At the r²SCAN0 level, a neutral As vacancy (site 3 of 5) in In2Ga4PAs5 (Cm) (36-atom cell) shows a calculated E_LUMO − E_HOMO of 0.000 eV. According to SG4, an Al_Cd center in Pb3CdSeTe3 (Pmmm) (1 out of 4) has a calculated E_LUMO − E_HOMO of 0.000 eV. At the GFN1-xTB (tight binding) level, an Al_Ge center (site 5 of 5) in Ge13Si (R3) (1 out of 52) shows a calculated E_LUMO − E_HOMO of 0.000 eV. According to hybrid DFT (HSE06), a Pd_Al center in Ti3Al (P63/mmc) (1 out of 6) has a calculated E_LUMO − E_HOMO of 0.000 eV.